First-principles data

Task: estimate the PET-OMat-S (machine-learned potential) result for tetragonal AlCo3Mo2 in No. 123.
Answer: E_form -0.18 eV atom⁻¹

Q: What does MACE-MPA-0 (machine-learned potential) give for rhombohedral Co9MoTa2 in No. 160?
A: The E_form is -0.16 eV atom⁻¹.

Q: What does PET-OMAD-S (machine-learned potential) give for Sc5Al3C in P63/mcm?
A: The E_form is -0.40 eV atom⁻¹.

Task: estimate the DFT (PBEsol) result for cubic In4Fe in No. 229.
Answer: E_form 0.07 eV atom⁻¹